DFT results

Compound & Symmetry & Functional & Incompressibility [GPa] \\
\hline
Ti9S28 & P321, No. 150 & r²SCAN+rVV10 & 41 \\
Pt3In3Sn4 & Im-3m, No. 229 & r²SCAN & 100 \\